| formula | symmetry | system | functional | remark | result |
|---|---|---|---|---|---|
| GaN | P6_3mc, no. 186 | WZ phase, relaxed [2-1-10] tensile test, constant P = −2 GPa, σ and ε referenced to the hydrostatic state | r2SCAN | - | transverse strain perpendicular to the loading direction and to [0001] at 15% tensile strain -5.0 %; transverse strain perpendicular to the loading direction and to [0001] at 17.5% tensile strain -5.8 %; transverse strain perpendicular to the loading direction and to [0001] at 20% tensile strain -6.8 %; transverse strain perpendicular to the loading direction and to [0001] at 22.5% tensile strain -7.8 %; transverse strain perpendicular to the loading direction and to [0001] at 25% tensile strain -9.0 %; transverse strain perpendicular to the loading direction and to [0001] at 27.5% tensile strain -10.6 % |
| gaseous RhOBr2 | - | name: dibromooxorhodium | PBE0-D3(BJ)//ωB97X-D3(BJ) | - | electronic spin-state splitting E_quartet − E_doublet 0.54 eV |
| periodic stack of TiO2 and GeO2 (001) layers sharing one rutile lattice | - | alternating 7 and 1 cation planes, relaxed to zero stress, space group C2/m, ideal rutile axes with a ≤ b, single-domain response at constant strain and 0 K | PBEsol | the same calculation in r2SCAN+rVV10 missed its lab check; undoped rutile TiO2 comes out much too soft | minimum eigenvalue of the total (electronic + ionic) dielectric tensor 115; intermediate principal value of the static permittivity tensor 220; max. principal static k-value 238 |
| amorphous InGaZnO4 (cooled at 270 K/ps) | - | Ga atom (bonded to 4 O; to 5 O without the defect; 3.90 Å from the defect) at an O vacancy (charge +2; the missing O was bonded to 1 In, 1 Ga and 1 Zn; nearest metals Zn at 1.7 Å, In at 2.1 Å, Ga at 2.9 Å, Zn at 3.2 Å and Zn at 3.5 Å) | r2SCAN | not checked against measurements; a learned potential made the glass; includes a lasting rearrangement of the glass; without the cell's charged background, about 0.2 eV higher per unit of positive charge; with the core hole its sign may differ | initial-state Ga 1s binding energy relative to the average for gallium in the defect-free film 0.36 eV; initial-state ΔBE(Ga 1s) vs. the same atom without the defect 0.23 eV |
| reaction chain-C6* → 2 CCC* on Al-terminated θ-CuAl2(001) | - | chain-C6: a chain of bare carbon atoms | RPBE//rev-vdW-DF2 | not checked against measurements; the surface itself rearranges | surface reaction energy ΔE, each adsorbate in its own cell 0.34 eV |
| gaseous TaCl(NMe2) | - | name: chloro(dimethylamido)tantalum | r2SCAN-D4//ωB97X-D3(BJ) | not checked against measurements; a ground state's spin is unsure | vertical ionization potential 6.67 eV; adiabatic ionization energy (AIE) 6.50 eV; vertical EA 0.41 eV; adiabatic electron affinity 0.45 eV; VDE (anion) 0.79 eV |
| NiSi2 | Fm-3m, no. 225 | free-standing (100) slab, 1.79 nm thick,, 13 atomic layers, symmetric Si termination | r2SCAN | this method missed its lab check on elements' work functions | workfunction ϕ 4.89 eV |
| Cl* on Si-terminated tetragonal WSi2(112) with additional Si preadsorbed at a coverage of 14.5 nm⁻² | - | 1.24 nm² surface supercell | optB88-vdW//rev-vdW-DF2 | the same calculation in rev-vdW-DF2 missed its lab check on clean surfaces; the surface itself rearranges; the search may have missed a lower arrangement of the layer | adsorption energy, with more negative values meaning stronger binding -3.98 eV; adsorption energy difference from the bare surface (positive if weaker) -0.18 eV |
| Cl-doped Cu(111)/bilayer graphene coincidence interface | - | 1 solute per 0.66 nm², 12:13 surface-cell coincidence, twist 16.1°, graphene strain -1.5% and -1.5% | rev-vdW-DF2 | the same calculation in r2SCAN missed its lab check; an idealized interface, with no sites tried inside the graphene | Rice–Wang ΔW_sep per solute atom (solute on the graphene fracture surface, < 0 if embrittling) 1.22 eV |
| NiAl | Pm-3m, no. 221 | Cu diffusing by the vacancy mechanism, on the Ni sublattice, in a pair with one Ni vacancy | r2SCAN | this method missed its lab check; an upper bound | extrinsic diffusion activation energy (fixed vacancy concentration) 2.82 eV |
| Na + Ca system (two neutral atoms in free space) | - | state: lowest found, energy reference: free atoms | scalar-relativistic PBE0 | not checked against measurements | two-body interaction energy at 0.9 Å separation 87.59 eV; two-body interaction energy at 1 Å separation 62.26 eV; two-body interaction energy at 1.1 Å separation 44.00 eV; two-body interaction energy at 1.2 Å separation 30.81 eV; two-body interaction energy at 1.3 Å separation 21.64 eV; two-body interaction energy at 1.4 Å separation 15.29 eV |
| a-In-Ga-O (cation ratio In:Ga = 3:1) | - | In atom (neighbours O at 2.07, 2.12, 2.17, 2.27 and 2.30 Å; nearest metal Ga at 3.10 Å; 4.79 Å from the defect) at an O vacancy (charge +1; the missing O was bonded to 2 In and 1 Ga; nearest metals Ga at 1.8 Å, In at 2.5 Å, In at 2.6 Å, Ga at 2.9 Å and In at 3.6 Å) | LAK on r2SCAN geometries | not checked against measurements; a learned potential made the glass; it may ionize in a larger cell; the isotropic part lacks core polarization; this form is never the stable one in HSE06 | ¹¹⁵In isotropic hyperfine coupling constant 36.2 MHz; ¹¹⁵In hyperfine coupling tensor principal component (smallest in magnitude) 34.6 MHz; second-strongest principal hyperfine coupling to the indium-115 nucleus 35.2 MHz; largest-magnitude eigenvalue of the In-115 hyperfine matrix 38.6 MHz |